DFT results

Rb (Im-3m), Sr substituting for Rb, 1 in 32
functional: r²SCAN
substitutional energy: 0.51 eV